Computed values

monoclinic ordered In0.25Ga0.75As0.75Sb0.25 (Cm) | MACE-MPA-0 (machine-learned potential) | ΘD (elastic): 242.8 K
fluorite-type PtGa2 (Fm-3m), Al_Ga center, on 1 of 16 sublattice sites | vdW-DF-cx (remark: doubtful: it includes the strain energy of another functional's geometry) | substitutional energy: -0.51 eV